Calculated properties

Crystal	System	Method	Remark	Result
an O vacancy near the interface of orthorhombic Hf0.5Zr0.5O2(100) on amorphous SiO2	0.7 Å into the orthorhombic Hf0.5Zr0.5O2 from interface 1, at a site bonded to 1 Hf + 1 Zr	DFT-HSE06	one site in one model; this method missed its lab check	thermodynamic charge-state transition energy (+1/0) measured from the valence band top of amorphous SiO$_{2}$ 5.45 eV; depth of the (+1/0) defect level below the conduction band edge of amorphous SiO$_{2}$ 2.02 eV
near-interfacial V_O in an amorphous HfO$_{2}$/SiO$_{2}$ bilayer, both layers amorphous	3.1 Å from interface 1 in a-SiO$_{2}$, coordinated by 2 Si	DFT-HSE06	one site in one model; this method missed its lab check	thermodynamic charge-state transition energy (0/-1) measured from the valence band top of amorphous SiO$_{2}$ 5.79 eV; depth of the (0/-1) defect level below the conduction band edge of amorphous SiO$_{2}$ 1.68 eV; thermodynamic charge-state transition energy (-1/-2) measured from the valence band top of amorphous HfO$_{2}$ 5.50 eV; depth of the (-1/-2) defect level below the conduction band edge of amorphous HfO$_{2}$ 0.05 eV; thermodynamic charge-state transition energy (-1/-2) measured from the valence band top of amorphous SiO$_{2}$ 6.30 eV; depth of the (-1/-2) defect level below the conduction band edge of amorphous SiO$_{2}$ 1.17 eV
C vacancy near the SiO$_{2}$/4H-SiC interface, with SiO$_{2}$ on both polar faces	SiO$_{2}$/4H-SiC(000$\bar{1}$) (C face) interface 2, site in the 4H-SiC 5.8 Å from the interface, 4 Si neighbours	DFT-HSE06	one site in one model; this method missed its lab check	thermodynamic charge-state transition energy (+1/0) measured from the valence band top of amorphous SiO$_{2}$ 4.12 eV; depth of the (+1/0) defect level below the conduction band edge of amorphous SiO$_{2}$ 3.35 eV; defect level (0/-2) above E$_{V}$ of 4H-SiC 2.70 eV; 0/-2 ionization level below the CBM of 4H-SiC 0.44 eV; thermodynamic charge-state transition energy (0/-2) measured from the valence band top of amorphous SiO$_{2}$ 5.14 eV; depth of the (0/-2) defect level below the conduction band edge of amorphous SiO$_{2}$ 2.34 eV
a Si vacancy near the interface of SiO2 on Si(110)	6.7 Å into the Si from interface 1, at a site bonded to 4 Si	DFT-HSE06	one site in one model; this method missed its lab check	thermodynamic charge-state transition energy (0/-1) measured from the valence band top of amorphous SiO$_{2}$ 4.22 eV; depth of the (0/-1) defect level below the conduction band edge of amorphous SiO$_{2}$ 3.25 eV
near-interfacial V_O in an amorphous SiO$_{2}$/InGaZnO$_{4}$ bilayer, both layers amorphous	1.5 Å from interface 2 in a-SiO$_{2}$, coordinated by 2 Si	DFT-HSE06	one site in one model; one charge is only metastable; includes a wider rearrangement of the stack; the carrier is trapped on other atoms nearby; a lower state of another sort isn't counted; not converged with the cell's size; this method missed its lab check	thermodynamic charge-state transition energy (+1/0) measured from the valence band top of amorphous SiO$_{2}$ 3.95 eV; depth of the (+1/0) defect level below the conduction band edge of amorphous SiO$_{2}$ 3.52 eV
vacant Ge site near the interface between a SiO$_{2}$ layer and the underlying Si$_{0.75}$Ge$_{0.25}$(001) held at the in-plane lattice constant of Si	0.5 Å deep in Si$_{0.75}$Ge$_{0.25}$ from interface 1, site coordinated by 1 Ge and 3 Si	DFT-HSE06	one site in one model; one charge is only metastable; includes a wider rearrangement of the stack; a lower state of another sort isn't counted; this method missed its lab check	thermodynamic charge-state transition energy (-1/-2) measured from the valence band top of amorphous SiO$_{2}$ 5.27 eV; depth of the (-1/-2) defect level below the conduction band edge of amorphous SiO$_{2}$ 2.20 eV